Computed values

S4Se4Sn3Ta (P2/m), As on the S site (next to 2 Sn and 1 Ta), substituted fraction x = 1/8 by r2SCAN+D3(BJ) → substitution energy E_sub 1.63 eV
GeS2 (I-42d), Bi on the S site, substituted fraction x = 1/20 by r²SCAN → substitution energy E_sub 1.53 eV
MoTa5(010) surface (Cmmm), 13.8 Å thick film by r²SCAN → mean nearest-neighbour distance 2.771 Å, film thickness (nucleus to nucleus) 11.51 Å, minimum distance between any two atoms 2.716 Å
GeIr4Si (Pmn21) by vdW-DF3-opt2 → density of states N(E) averaged over approximately EF ± 0.4 eV 0.527 states/eV per atom
MoO6Y3 (R-3), W on the Mo site (site 2 of 2), substituted fraction x = 1/4 by r2SCAN+D3(BJ)-ATM (remark: doubtful: the cells may be in different spin or electronic states, so their differences needn't come from the stated change) → net spin magnetization integrated over the cell 6 μB
C2InSSc4(11-20) surface (P-6m2), 8.4 Å thick film by HISS (remark: doubtful) → density of states N(E) averaged over approximately EF ± 0.2 eV 0.293 states/eV per atom
Nb4AuZnC2 (P-6m2), neutral C interstitial, 32-atom cell by r²SCAN → largest atomic shift in the host crystal 0.185 Å
rhombohedral Sb2Te3 (R-3m), Ga substituting for Sb, 1 in 14 by HSE06+D3(BJ) → calculated largest gap near EF 0.590 eV, calculated gap between the highest occupied and lowest unoccupied levels 0.590 eV [lab value: undoped Sb2Te3 (rhombohedral, R-3m): band gap 0.3 eV]
CrHf2Si2 (P4/mbm) by r²SCAN → density of states N(E) averaged over approximately EF ± 0.4 eV 0.452 states/eV per atom
Br4CsO2PuRb (Cm) by HSE12s → maximum local spin moment 2.357 μB
In5NiY3 (P31m), neutral vacant In site (12-fold site), 27 atoms per supercell by r²SCAN → density of states N(E) averaged over approximately EF ± 0.4 eV 0.412 states/eV per atom
VCoGe (F-43m) by r²SCAN → lattice parameter a 5.469 Å